| formula | symmetry | case | theory | remark | a_iso(³⁵Cl) [MHz] | ³⁵Cl dipolar hyperfine constant T (A∥ = a_iso + 2T) [MHz] |
|---|---|---|---|---|---|---|
| 4H-SiC | P63mc | Cl on C's site next to vanadium (V, which isn't a vacancy) on Si's site, 4H polytype, charge +1, spin 3/2, on the quasi-cubic site of C and the quasi-cubic site of Si, about Cs symmetry, nucleus: Cl with 3 Si at 2.24 to 2.55 Å and 1 V at 2.35 Å, part of the defect, 2.35 Å from the atom with the most spin | HSE | the isotropic part lacks core polarization; in a test radical the isotropic part was over 25% off the all-electron value | 25.3 | 0.66 |